Formula & Case & Functional & Remark & Result \\
\hline
amorphous Si₃N₄ with surface densities of 4.3 NH₂ and 4.3 NH per nm² & reaction N-H* + SiH3Cl → N-SiH2Cl* + H2, 1.16 nm² surface unit cell & optB88-vdW//r²SCAN+rVV10 & r2SCAN+rVV10 missed its lab check on barriers; its edge-sharing tetrahedra may be unusually reactive; one patch of a glass that a learned potential made; other bonds change too; the slab has a lower form & transition-state energy relative to the adsorbed state 1.59 eV; energy of the transition state with respect to the separated reactants 0.70 eV \\
a-SiO₂ with an OH site density of 4.1 sites/nm² & reaction OH* + Hhfac → hfac* + H2O (Hhfac = hexafluoroacetylacetone (enol)), 1.45 nm² surface unit cell & ωB97M-V//r²SCAN+rVV10 & r2SCAN+rVV10 missed its lab check on barriers; one patch of a glass that a learned potential made; the slab has a lower form & transition-state energy relative to the adsorbed state 1.27 eV; energy of the transition state with respect to the separated reactants 0.36 eV \\
Si(001)-(2×1) with no spectator adsorbates around the reaction site & reaction GeH2* → GeH* + H* (decomposition of an adsorbed fragment; the group's H moves to a surface Si atom that is two bonds from its site) bridging the two atoms of one dimer (Si and Si), surface cell area 2.36 nm² & RPBE//r²SCAN+rVV10 & r2SCAN+rVV10 missed its lab check on barriers; the path was followed in a higher electronic state & activation energy 0.73 eV; activation energy of the reverse reaction 1.02 eV \\
non-crystalline Al₂O₃ with 7.2 OH nm⁻², on which O-H* + MoOCl₄ → O-MoOCl₃* + HCl has taken place & reaction MoOCl3* + H2 → MoHOCl2* + HCl, 1.11 nm² surface unit cell & ωB97M-V//r²SCAN+rVV10 & not checked against measurements; one patch of a glass that a learned potential made; the slab has a lower form & transition-state energy relative to the adsorbed state 1.12 eV; energy of the transition state with respect to the separated reactants 0.97 eV; E(adsorbed products) − E(separated reactants) 0.52 eV; ΔE_rxn (separated reactants → separated products) 0.74 eV; ΔE_des (gaseous product) 0.22 eV \\